Calculated properties

Crystal & Symmetry & Functional & Modulus of elasticity in shear [GPa] & Modulus of elasticity in tension [GPa] \\
\hline
PdNi4 & I4/mmm & r2SCAN meta-GGA & 90 & 236 \\